hydroxylated (101) face of α-cristobalite SiO2 with 4.9 OH nm⁻² present as single silanols, band of the antisymmetric deformation of CH3 bonded to In (4 modes per cell) at the reacting site after the step O-H* + InMe3 → O-InMe2* + CH4, cell area 1.6 nm² by r2SCAN+rVV10 (remark: not checked against measurements; the product may have lower forms) → IR intensity per cell with the field normal to the surface 2.7 km/mol
otherwise H-passivated (110) surface of Si, band of the Si-H stretch of SiH bonded to three Si (2 modes per cell) at the reacting site before the step SiH3* → SiH* + H2(g) (at two bonded surface atoms (Si-SiH3 and Si-H)), cell area 1.3 nm² by DFT-PBEsol (remark: not checked against measurements) → IR intensity per cell with the field normal to the surface 14 km/mol